Computed values

amorphous 1:3:2 indium-gallium-zinc oxide, Ga atom (bonded to 5 O; 3.68 Å from the defect) at an O vacancy with one H 3.9 Å away (charge -1; as H on metal; the missing O was bonded to 1 Ga and 3 Zn; the metals nearest to the vacant site are Ga at 1.6 Å, Zn at 1.6 Å, Ga at 2.0 Å, Ga at 3.2 Å and Ga at 3.3 Å) by r²SCAN (remark: not checked against measurements; a learned potential made the glass; it may ionize in a larger cell; metals trap two of the electrons, and in HSE06 such forms are almost never as stable as charge +1; without the cell's charged background, about 0.2 eV higher per unit of positive charge; with the core hole its sign may differ) → initial-state Ga 1s core-level shift (CLS) from the mean Ga binding energy in the defect-free film -0.24 eV, initial-state Ga 1s core-level shift (CLS) from the same atom's binding energy in the pristine structure -0.16 eV
amorphous 1:2:1 indium-gallium-zinc oxide, Ga atom (neighbours O at 1.75, 1.79 and 1.83 Å; nearest metal Zn at 2.59 Å; 2.38 Å from the defect) at an O vacancy (charge +2; the missing O was bonded to 2 In and 1 Ga; nearest metals Ga at 2.4 Å, In at 2.4 Å, In at 2.4 Å, Zn at 3.0 Å and In at 3.6 Å) by r²SCAN (remark: not checked against measurements; a learned potential made the glass; without the cell's charged background, about 0.2 eV higher per unit of positive charge; with the core hole its sign may differ) → initial-state Ga 1s core-level shift (CLS) from the mean Ga binding energy in the defect-free film 1.18 eV, initial-state Ga 1s core-level shift (CLS) from the same atom's binding energy in the pristine structure 1.28 eV
Ga-Zn-O in the amorphous phase (Ga:Zn at. ratio 1:2), Ga atom (bonded to 4 O; 3.11 Å from the defect) at an O vacancy holding one H (charge -1; as H on metal; the missing O was bonded to 4 Zn; nearest metals Zn at 1.8 Å, Zn at 1.8 Å, Zn at 2.0 Å, Zn at 2.2 Å and Ga at 3.1 Å) by r²SCAN (remark: not checked against measurements; a learned potential made the glass; it may ionize in a larger cell; metals trap two of the electrons, and in HSE06 such forms are almost never as stable as charge +1; without the cell's charged background, about 0.2 eV higher per unit of positive charge; with the core hole its sign may differ) → initial-state Ga 1s core-level shift (CLS) from the mean Ga binding energy in the defect-free film -0.45 eV, initial-state Ga 1s core-level shift (CLS) from the same atom's binding energy in the pristine structure -0.20 eV
amorphous In-Ga-Zn oxide (In:Ga:Zn = 1:1:2), Ga atom (bonded to 4 O; 2.88 Å from the defect) at an O vacancy (charge +2; the missing O was bonded to 1 Ga and 3 Zn; nearest metals Zn at 2.1 Å, Zn at 2.3 Å, Ga at 2.9 Å, Zn at 2.9 Å and Zn at 3.4 Å) by r²SCAN (remark: not checked against measurements; a learned potential made the glass; without the cell's charged background, about 0.2 eV higher per unit of positive charge; with the core hole its sign may differ) → initial-state Ga 1s core-level shift (CLS) from the mean Ga binding energy in the defect-free film 0.07 eV, initial-state Ga 1s core-level shift (CLS) from the same atom's binding energy in the pristine structure 0.26 eV
amorphous Ga-Zn oxide (Ga:Zn = 5:1), Ga atom (bonded to 4 O; 3.62 Å from the defect) at interstitial H (charge -1; as H on metal; nearest metals Ga at 1.6 Å, Ga at 2.7 Å, Ga at 3.2 Å, Ga at 3.2 Å and Zn at 3.4 Å) by r²SCAN (remark: not checked against measurements; a learned potential made the glass; usually not the lowest form at this charge; includes a lasting rearrangement of the glass; without the cell's charged background, about 0.2 eV higher per unit of positive charge; with the core hole its sign may differ) → initial-state Ga 1s core-level shift (CLS) from the mean Ga binding energy in the defect-free film 0.32 eV, initial-state Ga 1s core-level shift (CLS) from the same atom's binding energy in the pristine structure -0.07 eV
In-Ga-O in the amorphous phase (In:Ga at. ratio 1:5), Ga atom (bonded to 5 O; 3.76 Å from the defect) at an O vacancy with one H 2.9 Å away (charge -1; as H on metal; the missing O was bonded to 4 Ga; the metals nearest to the vacant site are Ga at 1.4 Å, Ga at 1.5 Å, Ga at 2.4 Å, Ga at 3.5 Å and Ga at 3.8 Å) by r²SCAN (remark: not checked against measurements; a learned potential made the glass; metals trap two of the electrons, and in HSE06 such forms are almost never as stable as charge +1; without the cell's charged background, about 0.2 eV higher per unit of positive charge; with the core hole its sign may differ) → initial-state Ga 1s core-level shift (CLS) from the mean Ga binding energy in the defect-free film -0.12 eV, initial-state Ga 1s core-level shift (CLS) from the same atom's binding energy in the pristine structure 0.11 eV
Ga-Zn-O in the amorphous phase (Ga:Zn at. ratio 2:1), Ga atom (neighbours O at 1.83, 1.85 and 1.95 Å; H at 1.52 Å; nearest metal Ga at 2.72 Å; 1.52 Å from the defect) at an O vacancy holding two H (charge 0; as two H on metals; the missing O was bonded to 3 Ga; nearest metals Ga at 1.8 Å, Ga at 2.1 Å, Ga at 2.2 Å, Zn at 3.4 Å and Ga at 3.5 Å) by r²SCAN (remark: not checked against measurements; a learned potential made the glass; with the core hole its sign may differ) → initial-state Ga 1s core-level shift (CLS) from the mean Ga binding energy in the defect-free film -0.33 eV, initial-state Ga 1s core-level shift (CLS) from the same atom's binding energy in the pristine structure -0.75 eV
amorphous 2:3:1 indium-gallium-zinc oxide, Ga atom (bonded to 5 O; 2.85 Å from the defect) at interstitial H (charge -1; as a hydroxyl; nearest metals Ga at 2.5 Å, In at 2.7 Å, Ga at 2.9 Å, In at 2.9 Å and Ga at 3.1 Å) by r²SCAN (remark: not checked against measurements; a learned potential made the glass; metals trap two of the electrons, and in HSE06 such forms are almost never as stable as charge +1; without the cell's charged background, about 0.2 eV higher per unit of positive charge; with the core hole its sign may differ) → initial-state Ga 1s core-level shift (CLS) from the mean Ga binding energy in the defect-free film -0.32 eV, initial-state Ga 1s core-level shift (CLS) from the same atom's binding energy in the pristine structure 0.05 eV